DFT results

4H-silicon carbide, Ni_Si center, 4H polytype, charge -2, spin 1, on the hexagonal site of Si, about C3v symmetry, nucleus: C with 3 Si at 1.81 Å and 1 Ni at 2.03 Å, 2.03 Å from the atom with the most spin
functional: r2SCAN on HSE06 geometries
remark: in a test radical the isotropic part was over 25% off the all-electron value
isotropic HFCC for ¹³C: -0.45 MHz
dipolar part of the ¹³C hyperfine interaction, (A∥ − A_iso)/2: 0.54 MHz

cubic carbon (space group Fd-3m), O_C center, charge +1, spin 1/2, about C3v symmetry, nucleus: C with 3 C at 1.48 Å, with the most spin
functional: r2SCAN on HSE06 geometries
remark: in a test radical the isotropic part was over 25% off the all-electron value
isotropic HFCC for ¹³C: 195 MHz
dipolar part of the ¹³C hyperfine interaction, (A∥ − A_iso)/2: 80.8 MHz